DFT results

r2SCAN molecular dynamics gives the recoil ejection of SiCl from the surface of chlorine-terminated silicon (100) in the 2×1 reconstruction (one Cl at each end of every dimer) (whole-group kick to SiCl, θ = 25° from the outward normal, φ random over open azimuths, E_recoil = 9.442 eV, 3 Si-Si bonds to the surface, Si 1.94 Å below the top atom, A = 1.18 nm², T = 0 K, one run) a force pulling the SiCl back (at 11.48 fs) of 3.58 eV/Å, a force pulling the SiCl back (at 24.11 fs) of 4.49 eV/Å, a force pulling the SiCl back (at 39.02 fs) of 2.82 eV/Å, a force pulling the SiCl back (at 58.67 fs) of 1.37 eV/Å, a force pulling the SiCl back (at 83.4 fs) of 0.83 eV/Å and a force pulling the SiCl back (at 111.89 fs) of 0.36 eV/Å.